With r²SCAN, we obtain for interstitial N next to a vacancy of Ag in Ag (Fm-3m) (remark: not checked against measurements) a site energy of N relative to its most favourable site, E_f − E_f,min of 0.73 eV.
With RPBE, we obtain for interstitial N next to a vacancy of Mo in Al5Mo (R-3c) (remark: not checked against measurements; probably only metastable against splitting into two defects) an E_f − E_f,min for N sites, Al-rich limit bounded by zero native defect formation energy of 0.54 eV, an E_f − E_f,min for N sites, Mo-rich limit bounded by zero native defect formation energy of 3.00 eV and a defect formation energy relative to the lowest-energy N site, with chemical potentials halfway between their extremes of 1.77 eV.